Relaxed structures from a DFT study of Bi on Ge's site next to S on Ge's site in Ge (Fd-3m)

They can include metastable forms and reference structures, such as a clean host or a free molecule. Learned potentials proposed many of the starting structures, and made any amorphous part.

A periodic cell (BiGe254S, charge +1), relaxed in HSE06:
256
Lattice="-11.372 11.372 11.372 11.372 -11.372 11.372 11.372 11.372 -11.372" pbc="T T T"
Ge 9.959 12.688 -9.845
Ge 8.532 8.526 -8.527
Ge 11.403 11.289 -8.446
Ge 9.944 9.9 -7.056
Ge 8.529 5.685 -5.687
Ge 5.69 8.532 -5.688
Ge 11.379 8.497 -5.654
Ge 8.532 11.37 -5.683
Ge 5.701 14.217 -5.699
Ge 7.109 4.263 -4.265
Ge 4.267 7.111 -4.268
Ge 15.621 7.115 -4.272
Ge 12.79 9.946 -4.252
Ge 7.105 9.953 -4.263
Ge 4.275 12.792 -4.274
Ge 9.948 12.791 -4.258
Ge 7.107 15.635 -4.262
Ge 9.946 7.089 -4.246
Ge 5.694 5.694 -2.85
Ge 17.034 5.696 -2.852
Ge 8.532 2.844 -2.843
Ge 11.374 5.676 -2.833
Ge 2.857 8.545 -2.849
Ge 8.529 8.531 -2.842
Ge 14.211 8.53 -2.835
Ge 5.69 11.376 -2.842
Ge 11.369 11.372 -2.837
Ge 2.849 14.214 -2.849
Ge 5.684 17.057 -2.842
Ge 4.291 4.264 -1.421
Ge 9.951 4.26 -1.417
Ge 15.627 4.267 -1.424
Ge 7.109 7.108 -1.42
Ge 12.791 7.107 -1.417
Ge 9.949 9.949 -1.418
Ge 4.269 9.956 -1.42
Ge 1.425 12.794 -1.425
Ge 7.109 12.794 -1.42
Ge 4.265 15.633 -1.423
Ge 1.424 18.473 -1.424
Ge 2.821 5.673 -0.05
Ge 14.214 0.001 -0.002
Ge 5.7 2.836 0.007
Ge 11.374 2.843 0
Ge 17.052 2.848 -0.005
Ge 8.532 5.686 -0.001
Ge 14.212 5.688 0.004
Ge 5.672 8.514 -0.001
Ge 11.371 8.529 0.002
Ge 2.842 11.372 -0.002
Ge 8.522 11.366 0.001
Ge -0.001 14.212 0
Ge 5.685 14.213 0
Ge 2.843 17.052 -0.002
Ge 0.006 19.886 0.007
S 0.637 2.206 0.638
Ge 12.794 -1.419 1.419
Ge 18.501 -1.397 1.426
Ge 4.295 1.409 1.434
Ge 9.952 1.426 1.417
Ge 15.634 1.426 1.417
Ge 7.114 4.267 1.424
Ge 12.792 4.268 1.425
Ge 4.24 7.086 1.426
Ge 9.952 7.106 1.421
Ge 7.098 9.94 1.423
Ge 1.417 9.953 1.417
Ge -1.426 12.794 1.425
Ge 4.261 12.793 1.419
Ge 9.947 12.79 1.421
Ge 1.416 15.635 1.417
Ge 7.108 15.633 1.419
Ge -1.424 18.473 1.424
Ge 4.269 18.467 1.419
Ge 1.434 21.292 1.434
Ge 1.527 4.255 1.527
Ge 14.219 -2.838 2.839
Ge 11.374 0.01 2.834
Ge 17.058 0.007 2.836
Ge 8.534 2.845 2.843
Ge 14.214 2.845 2.843
Ge -0.051 5.673 2.822
Ge 5.689 5.682 2.845
Ge 11.372 5.693 2.85
Ge 2.836 8.528 2.836
Ge 8.53 8.525 2.84
Ge -0.003 11.372 2.843
Ge 5.68 11.368 2.839
Ge -2.85 14.214 2.85
Ge 2.833 14.213 2.834
Ge 8.526 14.211 2.84
Ge -0.003 17.052 2.843
Ge 5.685 17.051 2.839
Ge 5.707 -0.012 2.855
Ge 2.926 2.811 2.926
Ge 17.042 5.693 2.857
Ge -2.85 8.545 2.857
Ge 2.854 19.879 2.855
Ge 9.953 -1.406 4.249
Ge 18.501 1.418 4.241
Ge 1.425 7.086 4.241
Ge 4.248 15.634 4.249
Ge 12.795 -4.259 4.259
Ge 4.267 -1.425 4.268
Ge 15.64 -1.42 4.263
Ge 1.434 1.409 4.295
Ge 7.119 1.424 4.27
Ge 12.794 1.424 4.262
Ge -1.421 4.264 4.291
Ge 4.315 4.271 4.316
Ge 9.954 4.266 4.266
Ge 15.63 4.263 4.27
Ge -4.269 7.111 4.267
Ge 7.109 7.11 4.263
Ge 12.794 7.117 4.275
Ge 4.262 9.946 4.263
Ge 9.951 9.945 4.259
Ge -1.421 9.956 4.27
Ge -4.274 12.793 4.275
Ge 1.419 12.793 4.262
Ge 7.102 12.791 4.259
Ge -1.423 15.633 4.266
Ge 1.418 18.467 4.27
Ge 5.686 -2.844 5.687
Ge 11.375 -2.818 5.662
Ge 2.854 -0.012 5.708
Ge 8.536 0.004 5.685
Ge 14.219 0.004 5.681
Ge 0.006 2.836 5.701
Ge 5.718 2.835 5.718
Ge 11.374 2.844 5.686
Ge -2.851 5.694 5.695
Ge 2.845 5.682 5.689
Ge 8.529 5.685 5.685
Ge 14.211 5.685 5.69
Ge -5.689 8.532 5.69
Ge -0.002 8.514 5.673
Ge 5.683 8.525 5.684
Ge 11.37 8.542 5.701
Ge -2.842 11.376 5.69
Ge 2.838 11.368 5.681
Ge 8.522 11.358 5.67
Ge -5.7 14.217 5.701
Ge -0.001 14.213 5.686
Ge 5.661 14.212 5.661
Ge 2.839 17.051 5.685
Ge 12.782 -7.076 7.083
Ge 9.92 -4.214 7.058
Ge 7.1 -1.407 7.1
Ge 12.795 -1.416 7.102
Ge 4.269 1.424 7.12
Ge 9.954 1.424 7.109
Ge 1.424 4.267 7.114
Ge 7.126 4.268 7.126
Ge 12.793 4.263 7.109
Ge -1.421 7.108 7.11
Ge 4.262 7.11 7.109
Ge 9.951 7.105 7.107
Ge 15.634 7.106 7.106
Ge 1.422 9.94 7.098
Ge 7.103 9.948 7.104
Ge -4.263 9.953 7.106
Ge -1.42 12.794 7.109
Ge 4.258 12.791 7.102
Ge 9.918 12.805 7.083
Ge 1.419 15.633 7.109
Ge 7.057 15.667 7.057
Ge 11.374 -5.594 8.437
Ge 8.437 14.213 8.437
Ge 14.193 -8.479 8.543
Ge 8.519 -2.819 8.52
Ge 5.685 0.004 8.537
Ge 11.375 0.003 8.527
Ge -2.843 2.844 8.532
Ge 2.843 2.845 8.535
Ge 8.539 2.841 8.539
Ge -0.001 5.686 8.532
Ge 5.684 5.685 8.53
Ge 11.371 5.683 8.529
Ge -8.528 8.526 8.533
Ge -2.843 8.531 8.53
Ge 2.839 8.525 8.53
Ge 8.521 8.521 8.522
Ge -5.683 11.37 8.533
Ge 0 11.366 8.523
Ge 5.67 11.358 8.523
Ge 11.321 11.393 8.543
Ge 2.84 14.211 8.527
Ge 7.057 -4.214 9.921
Ge 12.782 -4.24 9.919
Ge 9.947 -1.413 9.948
Ge -4.246 7.089 9.947
Ge -7.057 9.9 9.944
Ge -1.418 9.949 9.949
Ge -4.258 12.791 9.948
Ge 1.42 12.79 9.947
Ge 7.082 12.805 9.919
Ge 4.248 -1.406 9.953
Ge 1.416 1.426 9.952
Ge 7.108 1.424 9.955
Ge -1.417 4.26 9.952
Ge 4.265 4.266 9.954
Ge 9.955 4.263 9.956
Ge 1.421 7.106 9.952
Ge 7.107 7.106 9.952
Ge 4.258 9.945 9.952
Ge 9.951 9.924 9.951
Ge -9.845 12.688 9.96
Bi 10.128 -7.286 10.128
Ge 8.542 11.393 11.322
Ge 8.437 -5.594 11.375
Ge 5.661 -2.818 11.376
Ge 11.366 -2.837 11.367
Ge 2.833 0.009 11.374
Ge 8.526 0.003 11.376
Ge 0 2.843 11.375
Ge 5.685 2.844 11.374
Ge -2.833 5.676 11.374
Ge 2.849 5.693 11.373
Ge 8.529 5.683 11.371
Ge -5.654 8.497 11.38
Ge 0.002 8.529 11.372
Ge 5.701 8.542 11.371
Ge -8.446 11.289 11.404
Ge -2.838 11.372 11.37
Ge 7.082 -7.076 12.782
Ge 4.258 -4.259 12.796
Ge 9.918 -4.24 12.782
Ge 1.419 -1.419 12.795
Ge 7.102 -1.416 12.796
Ge 4.261 1.424 12.795
Ge 1.425 4.268 12.793
Ge 7.109 4.263 12.793
Ge -1.418 7.107 12.791
Ge 4.275 7.117 12.795
Ge -4.253 9.946 12.791
Ge 8.542 -8.479 14.194
Ge 2.838 -2.838 14.219
Ge -0.003 0.001 14.215
Ge 5.68 0.004 14.219
Ge 2.842 2.845 14.215
Ge 0.003 5.688 14.212
Ge 5.69 5.685 14.212
Ge -2.836 8.53 14.211
Ge 4.262 -1.42 15.641
Ge 1.417 1.426 15.634
Ge -1.425 4.267 15.628
Ge 4.269 4.263 15.631
Ge -4.272 7.115 15.622
Ge 7.105 7.106 15.635
Ge -2.853 5.696 17.034
Ge 2.857 5.693 17.042
Ge 2.836 0.007 17.059
Ge -0.006 2.848 17.053
Ge 1.425 -1.397 18.502
Ge 4.24 1.418 18.502

A periodic cell (BiGe254S, charge -1), relaxed in r2SCAN:
256
Lattice="-11.352 11.352 11.352 11.352 -11.352 11.352 11.352 11.352 -11.352" pbc="T T T"
Ge 12.754 9.941 -9.935
Ge 11.323 11.372 -8.526
Ge 12.789 7.102 -7.078
Ge 9.933 9.932 -7.1
Ge 8.529 5.668 -5.662
Ge 14.228 5.69 -5.659
Ge 5.679 8.489 -5.661
Ge 11.357 8.521 -5.673
Ge 8.523 11.372 -5.692
Ge 12.774 4.285 -4.268
Ge 7.097 9.943 -4.275
Ge 7.083 15.6 -4.273
Ge 18.431 4.23 -4.171
Ge 7.101 4.257 -4.246
Ge 4.257 7.081 -4.244
Ge 9.949 7.099 -4.246
Ge 8.518 2.834 -2.832
Ge 5.676 5.668 -2.826
Ge 11.371 5.681 -2.814
Ge 2.839 8.512 -2.835
Ge 8.517 8.525 -2.846
Ge 5.68 11.354 -2.845
Ge 2.857 14.201 -2.847
Ge 8.508 14.191 -2.846
Ge 5.674 17.023 -2.844
S 15.901 2.8 -1.773
Ge 7.099 1.414 -1.413
Ge 4.254 4.244 -1.418
Ge 9.94 4.255 -1.413
Ge 7.097 7.103 -1.425
Ge 12.822 7.084 -1.402
Ge 4.261 9.936 -1.424
Ge 9.947 9.929 -1.421
Ge 1.447 12.798 -1.419
Ge 7.105 12.763 -1.421
Ge 4.277 15.6 -1.419
Ge 1.443 18.425 -1.416
Ge 18.331 1.513 -1.217
Ge 16.291 4.723 -0.752
Ge 2.826 0.007 0.001
Ge 5.675 2.83 0.003
Ge 11.363 2.837 0
Ge 2.829 5.66 -0.012
Ge 8.517 5.684 -0.007
Ge 0.009 8.532 -0.009
Ge 5.677 8.517 -0.002
Ge 11.372 8.506 0.003
Ge 8.523 11.346 0.002
Ge 2.849 11.359 -0.001
Ge 0.01 14.199 0.001
Ge 5.689 14.18 0.004
Ge 2.86 17.013 0.002
Ge 0.026 19.831 -0.002
Ge 14.23 5.735 0.122
Ge 18.187 4.413 1.135
Bi 15.913 1.666 1.182
Ge 7.094 -1.423 1.425
Ge 4.252 1.415 1.422
Ge 9.941 1.416 1.416
Ge 21.233 1.398 1.37
Ge 1.403 4.246 1.405
Ge 7.099 4.258 1.407
Ge -1.405 7.119 1.42
Ge 4.256 7.07 1.391
Ge 9.929 7.107 1.418
Ge 1.427 9.937 1.412
Ge 7.094 9.938 1.421
Ge -1.416 12.784 1.416
Ge 4.267 12.768 1.426
Ge 1.436 15.605 1.426
Ge 7.089 15.61 1.429
Ge -1.393 18.426 1.43
Ge 12.775 4.254 1.451
Ge 19.681 2.859 2.632
Ge 2.833 -2.824 2.838
Ge 8.51 -2.844 2.848
Ge 5.676 0 2.842
Ge 11.359 -0.005 2.833
Ge 2.828 2.837 2.831
Ge 8.52 2.844 2.824
Ge -0.019 5.665 2.822
Ge 5.677 5.668 2.826
Ge 11.347 5.693 2.834
Ge 2.829 8.471 2.798
Ge 8.512 8.521 2.839
Ge 5.677 11.349 2.849
Ge -0.006 11.353 2.827
Ge -2.837 14.198 2.837
Ge 2.846 14.184 2.845
Ge -2.819 19.837 2.839
Ge 17.065 -0.102 2.886
Ge 14.149 2.848 2.905
Ge 8.495 14.192 2.859
Ge 0.026 17.018 2.854
Ge -1.535 4.24 4.136
Ge 1.403 1.418 4.245
Ge 7.096 1.435 4.243
Ge 18.438 1.415 4.222
Ge 4.252 4.253 4.244
Ge 1.405 7.076 4.244
Ge 7.099 7.081 4.247
Ge 4.261 9.86 4.203
Ge 1.42 12.753 4.246
Ge 7.096 -4.266 4.275
Ge 15.604 -1.464 4.272
Ge 4.257 -1.418 4.265
Ge 9.935 -1.417 4.253
Ge 12.751 1.408 4.285
Ge 9.94 4.257 4.251
Ge 15.591 4.293 4.263
Ge -4.261 7.115 4.265
Ge 12.767 7.114 4.262
Ge -1.422 9.936 4.254
Ge 9.926 9.943 4.263
Ge -4.258 12.787 4.261
Ge 7.081 12.775 4.29
Ge -1.408 15.603 4.262
Ge 4.266 15.6 4.269
Ge -4.243 18.434 4.267
Ge -0.067 2.844 5.606
Ge 17.019 2.839 5.647
Ge 2.817 11.245 5.586
Ge 8.481 -5.697 5.719
Ge 14.185 -5.678 5.681
Ge 5.683 -2.836 5.69
Ge 11.355 -2.839 5.671
Ge 2.831 0.008 5.674
Ge 8.521 0.026 5.656
Ge 14.198 -0.012 5.675
Ge 5.674 2.844 5.669
Ge 11.345 2.841 5.687
Ge -2.856 5.662 5.651
Ge 2.83 5.666 5.661
Ge 8.519 5.667 5.668
Ge 14.19 5.703 5.69
Ge -5.683 8.531 5.682
Ge -0.017 8.493 5.663
Ge 5.684 8.492 5.667
Ge 11.346 8.521 5.681
Ge 8.508 11.347 5.695
Ge -2.846 11.355 5.669
Ge -5.677 14.199 5.686
Ge 0.009 14.176 5.679
Ge 5.646 14.181 5.722
Ge 1.373 4.256 7.048
Ge 4.244 12.6 6.994
Ge 12.76 -7.093 7.096
Ge 4.278 -4.244 7.146
Ge 9.933 -4.249 7.091
Ge 1.42 -1.412 7.1
Ge 7.103 -1.377 7.074
Ge 12.776 -1.419 7.095
Ge -1.42 1.424 7.088
Ge 4.249 1.43 7.088
Ge 9.929 1.432 7.103
Ge 15.615 1.42 7.083
Ge 7.093 4.259 7.092
Ge 12.777 4.262 7.093
Ge -7.095 7.112 7.108
Ge -1.435 7.073 7.078
Ge 4.253 7.078 7.079
Ge 9.937 7.083 7.091
Ge -4.261 9.939 7.099
Ge 1.404 9.898 7.079
Ge 7.09 9.912 7.099
Ge -7.098 12.788 7.111
Ge -1.429 12.763 7.091
Ge 9.914 12.778 7.119
Ge 2.683 13.945 8.338
Ge 14.177 -8.511 8.52
Ge 11.341 -5.674 8.516
Ge 2.848 -2.816 8.529
Ge 8.604 -2.711 8.473
Ge 0.002 0.011 8.513
Ge 5.676 0.021 8.508
Ge 11.392 0.043 8.508
Ge 2.807 2.847 8.486
Ge 8.511 2.846 8.519
Ge -0.011 5.671 8.506
Ge 5.675 5.676 8.513
Ge 11.361 5.673 8.514
Ge -8.514 8.522 8.523
Ge -2.864 8.484 8.502
Ge 2.839 8.494 8.499
Ge 8.523 8.494 8.505
Ge -0.063 11.286 8.493
Ge 11.339 11.341 8.519
Ge -5.679 11.357 8.52
Ge 5.748 11.361 8.542
Ge 5.818 -5.522 8.587
Ge 8.464 14.113 8.588
Ge 12.752 -9.932 9.933
Ge 9.905 -7.094 9.914
Ge 12.767 -4.258 9.929
Ge 7.231 -4.07 9.909
Ge 4.266 -1.392 9.942
Ge 9.989 -1.348 9.934
Ge 1.413 1.432 9.932
Ge 7.09 1.434 9.934
Ge -1.429 4.257 9.929
Ge 4.237 4.26 9.915
Ge 9.937 4.261 9.935
Ge -4.272 7.082 9.935
Ge 1.415 7.088 9.925
Ge 7.097 7.093 9.935
Ge -7.1 9.941 9.942
Ge -1.453 9.884 9.931
Ge 4.273 9.918 9.887
Ge 9.959 9.879 9.935
Ge 1.328 12.681 9.92
Ge 11.321 -8.512 11.343
Ge 8.536 -5.597 11.316
Ge 8.52 0.024 11.35
Ge 5.663 2.848 11.345
Ge 2.822 11.302 11.303
Ge 8.521 11.309 11.278
Ge 5.692 -2.796 11.365
Ge 2.835 0.02 11.353
Ge -0.011 2.843 11.355
Ge -2.845 5.672 11.356
Ge 2.831 5.674 11.353
Ge 8.52 5.676 11.356
Ge -5.679 8.515 11.354
Ge -0.007 8.498 11.354
Ge 5.68 8.518 11.352
Ge -2.835 11.341 11.352
Ge 1.4 -1.382 12.774
Ge 7.102 -1.385 12.782
Ge -1.436 1.434 12.78
Ge 4.252 1.435 12.774
Ge 1.409 4.26 12.777
Ge 7.092 4.261 12.767
Ge -7.097 7.099 12.777
Ge -1.426 7.086 12.779
Ge 4.265 7.09 12.763
Ge 1.423 9.921 12.764
Ge 7.146 9.904 12.766
Ge 4.229 -4.124 12.861
Ge 5.649 -5.612 14.195
Ge 8.512 -2.826 14.188
Ge 2.807 -2.741 14.246
Ge -0.017 0.021 14.196
Ge 5.675 0.026 14.197
Ge 2.832 2.845 14.195
Ge -5.681 5.68 14.2
Ge -0.017 5.666 14.206
Ge 5.679 5.675 14.195
Ge 2.836 8.494 14.183
Ge 4.258 -1.367 15.644
Ge 1.413 1.431 15.616
Ge -1.437 4.256 15.636
Ge 4.256 4.261 15.614
Ge 1.416 7.089 15.607
Ge -0.014 2.83 17.042
Ge 2.831 0.028 17.052
Ge 1.416 -1.412 18.454

A periodic cell (BiGe254S, charge -1), relaxed in r2SCAN:
256
Lattice="-11.352 11.352 11.352 11.352 -11.352 11.352 11.352 11.352 -11.352" pbc="T T T"
Ge 9.92 12.661 -9.822
Ge 8.519 8.514 -8.511
Ge 11.367 11.274 -8.436
Ge 7.108 12.771 -7.108
Ge 9.933 9.882 -7.044
Ge 8.516 5.674 -5.675
Ge 5.683 8.516 -5.678
Ge 8.519 11.349 -5.676
Ge 5.686 14.188 -5.677
Ge 11.361 8.479 -5.641
Ge 7.097 4.257 -4.257
Ge 12.771 4.254 -4.256
Ge 4.262 7.098 -4.259
Ge 15.598 7.102 -4.264
Ge 7.096 9.936 -4.255
Ge 4.262 12.772 -4.26
Ge 9.933 12.769 -4.254
Ge 4.256 18.445 -4.257
Ge 9.933 7.075 -4.237
Ge 12.771 9.929 -4.248
Ge 8.518 2.839 -2.836
Ge 5.682 5.679 -2.84
Ge 11.354 5.663 -2.825
Ge 17.01 5.684 -2.846
Ge 2.858 8.532 -2.841
Ge 8.516 8.514 -2.836
Ge 5.683 11.357 -2.836
Ge 2.842 14.189 -2.839
Ge 12.773 1.419 -1.419
Ge 9.934 4.249 -1.411
Ge 4.271 4.255 -1.416
Ge 15.602 4.26 -1.422
Ge 7.097 7.095 -1.418
Ge 12.771 7.094 -1.416
Ge 4.27 9.94 -1.416
Ge 9.934 9.932 -1.416
Ge 1.421 12.771 -1.419
Ge 7.101 12.773 -1.418
Ge 4.26 15.607 -1.42
Ge 1.423 18.444 -1.421
Ge 8.52 -0.001 -0.001
Ge 14.193 0 -0.001
Ge 5.687 2.833 0.005
Ge 11.357 2.835 0.003
Ge 17.025 2.843 -0.005
Ge 2.824 5.672 -0.03
Ge 8.518 5.675 -0.001
Ge 14.19 5.677 0.004
Ge 5.676 8.505 0.002
Ge 11.354 8.514 0.002
Ge 8.515 11.349 0.002
Ge 2.84 11.351 -0.001
Ge 0.005 14.187 0.003
Ge 5.679 14.188 0
Ge 2.841 17.024 -0.001
Ge 0.008 19.857 0.005
S 0.563 2.275 0.565
Ge 12.774 -1.417 1.417
Ge 18.46 -1.405 1.419
Ge 4.277 1.411 1.427
Ge 9.935 1.423 1.415
Ge 15.61 1.422 1.417
Ge 7.1 4.26 1.422
Ge 12.773 4.257 1.42
Ge 4.244 7.083 1.418
Ge 9.936 7.092 1.418
Ge 1.418 9.933 1.417
Ge 7.093 9.929 1.418
Ge -1.417 12.771 1.42
Ge 4.257 12.77 1.418
Ge 1.417 15.609 1.416
Ge -1.419 18.444 1.422
Ge 4.262 18.438 1.417
Ge 1.429 21.268 1.427
Ge 1.53 4.272 1.527
Ge 14.195 -2.835 2.835
Ge 5.693 -0.007 2.845
Ge 11.356 0.009 2.829
Ge 17.034 0.004 2.834
Ge 8.52 2.839 2.839
Ge 14.193 2.84 2.838
Ge -0.028 5.671 2.822
Ge 5.677 5.674 2.841
Ge 11.355 5.677 2.841
Ge 2.835 8.509 2.834
Ge 8.518 8.509 2.833
Ge 5.675 11.348 2.835
Ge 0 11.351 2.838
Ge -2.837 14.189 2.841
Ge 2.832 14.188 2.83
Ge 8.515 14.186 2.836
Ge 0.001 17.024 2.839
Ge 5.676 17.022 2.834
Ge 2.846 19.851 2.845
Ge 2.917 2.825 2.914
Ge 17.013 5.679 2.855
Ge -2.839 8.531 2.855
Ge 9.937 -1.403 4.241
Ge 1.419 7.083 4.243
Ge 9.938 9.922 4.25
Ge 4.244 15.606 4.242
Ge 12.775 -4.252 4.252
Ge 4.259 -1.419 4.257
Ge 15.614 -1.417 4.255
Ge 1.429 1.411 4.274
Ge 7.105 1.421 4.262
Ge 12.774 1.421 4.255
Ge -1.415 4.255 4.271
Ge 4.309 4.259 4.307
Ge 9.937 4.258 4.259
Ge 15.604 4.254 4.268
Ge -4.258 7.098 4.26
Ge 7.099 7.096 4.254
Ge 12.771 7.098 4.261
Ge -1.414 9.94 4.268
Ge 4.256 9.929 4.255
Ge -4.259 12.773 4.261
Ge 1.419 12.77 4.255
Ge 7.092 12.768 4.252
Ge -1.418 15.607 4.259
Ge -4.256 18.445 4.254
Ge 1.419 18.438 4.261
Ge 5.676 -2.837 5.675
Ge 11.358 -2.813 5.651
Ge 2.846 -0.006 5.691
Ge 8.522 0.004 5.675
Ge 14.195 0.003 5.673
Ge 0.008 2.833 5.686
Ge 5.712 2.831 5.711
Ge 11.356 2.838 5.677
Ge -2.84 5.679 5.68
Ge 2.843 5.674 5.676
Ge 8.517 5.675 5.677
Ge 14.187 5.674 5.681
Ge -5.676 8.516 5.681
Ge 0.003 8.506 5.675
Ge 5.676 8.51 5.674
Ge 11.355 8.516 5.684
Ge 2.836 11.348 5.673
Ge 8.513 11.335 5.659
Ge -2.834 11.357 5.681
Ge -5.676 14.188 5.685
Ge 0.002 14.188 5.677
Ge 5.653 14.185 5.652
Ge 2.836 17.022 5.675
Ge 9.912 -4.207 7.045
Ge 7.048 15.632 7.047
Ge 12.771 -7.067 7.07
Ge 7.09 -1.406 7.089
Ge 12.775 -1.414 7.091
Ge 4.263 1.421 7.104
Ge 9.938 1.421 7.097
Ge -4.256 4.257 7.096
Ge 1.424 4.26 7.099
Ge 7.116 4.259 7.115
Ge 12.771 4.256 7.098
Ge -1.417 7.096 7.097
Ge 4.256 7.096 7.097
Ge 9.935 7.094 7.095
Ge -4.253 9.936 7.094
Ge 1.419 9.929 7.092
Ge 7.094 9.93 7.092
Ge -7.108 12.772 7.107
Ge -1.416 12.772 7.099
Ge 4.254 12.768 7.091
Ge 9.909 12.773 7.071
Ge 11.371 -5.58 8.418
Ge 8.422 14.174 8.421
Ge 14.177 -8.483 8.517
Ge 2.836 -2.837 8.52
Ge 8.508 -2.819 8.506
Ge 0.001 -0.001 8.518
Ge 5.677 0.004 8.52
Ge 11.358 0.002 8.513
Ge -2.834 2.839 8.516
Ge 2.841 2.84 8.518
Ge 8.529 2.837 8.527
Ge -5.674 5.674 8.515
Ge 0.001 5.675 8.516
Ge 5.678 5.675 8.516
Ge 11.353 5.674 8.516
Ge -8.509 8.514 8.516
Ge -2.835 8.514 8.515
Ge 2.835 8.51 8.516
Ge 8.513 8.51 8.511
Ge -5.675 11.349 8.517
Ge 0.003 11.349 8.513
Ge 5.661 11.335 8.511
Ge 11.324 11.368 8.519
Ge 2.838 14.186 8.513
Ge 7.048 -4.209 9.91
Ge 12.771 -4.232 9.906
Ge 4.244 -1.404 9.936
Ge 9.932 -1.411 9.93
Ge 1.417 1.423 9.934
Ge 7.098 1.421 9.936
Ge -1.409 4.249 9.933
Ge 4.261 4.258 9.936
Ge 9.943 4.257 9.941
Ge -4.236 7.075 9.932
Ge 1.419 7.092 9.934
Ge 7.096 7.094 9.933
Ge -7.044 9.883 9.932
Ge -1.415 9.932 9.932
Ge 4.252 9.922 9.936
Ge 9.937 9.92 9.935
Ge -9.823 12.665 9.918
Ge -4.252 12.768 9.931
Ge 7.073 12.773 9.908
Bi 10.118 -7.275 10.113
Ge 11.349 -2.834 11.347
Ge 8.519 11.366 11.324
Ge 8.423 -5.583 11.368
Ge 5.654 -2.814 11.357
Ge 2.832 0.008 11.354
Ge 8.515 0.002 11.356
Ge 0.005 2.835 11.356
Ge 5.679 2.838 11.354
Ge -2.823 5.663 11.353
Ge 2.842 5.677 11.354
Ge 8.518 5.674 11.351
Ge -5.64 8.48 11.359
Ge 0.004 8.513 11.352
Ge 5.686 8.515 11.354
Ge -8.436 11.277 11.365
Ge 7.073 -7.069 12.769
Ge 4.254 -4.253 12.774
Ge 9.909 -4.233 12.769
Ge 1.419 -1.417 12.772
Ge 7.092 -1.414 12.774
Ge -1.418 1.418 12.771
Ge 4.257 1.421 12.772
Ge -4.254 4.254 12.769
Ge 1.422 4.257 12.771
Ge 7.101 4.256 12.77
Ge -1.414 7.094 12.769
Ge 4.262 7.098 12.77
Ge -4.247 9.928 12.769
Ge 8.518 -8.485 14.177
Ge 2.836 -2.835 14.194
Ge 0 0 14.191
Ge 5.675 0.003 14.194
Ge 2.84 2.839 14.191
Ge 0.006 5.677 14.188
Ge 5.683 5.674 14.185
Ge -2.83 8.515 14.187
Ge 4.256 -1.416 15.613
Ge 1.418 1.422 15.609
Ge -1.42 4.26 15.601
Ge 4.27 4.254 15.602
Ge -4.262 7.102 15.596
Ge 2.835 0.004 17.033
Ge -0.003 2.843 17.024
Ge -2.844 5.684 17.009
Ge 2.858 5.679 17.01
Ge 1.419 -1.404 18.459
